Calculated properties

HgZn3O4 [Pmn21, no. 31], Au(Hg) center, substitution level 1/4 | HSE | calculated largest Eg near the Fermi energy 0.952 eV | calculated energy gap between occupied and unoccupied states 0.952 eV | total magnetic moment per cell 1 Bohr magnetons | maximum local spin moment 0.351 Bohr magnetons